- tetragonal RbMg4AsP2 in P4/mmm, tetragonal: r2SCAN+rVV10 enthalpy of formation -0.78 eV/atom
- monoclinic C6H7BrO4 in P21, monoclinic: r2SCAN+rVV10 Br 4p orbital occupancy per atom 5.1, centroid of the occupied Br 4p PDOS (E_VBM = 0) -1.03 eV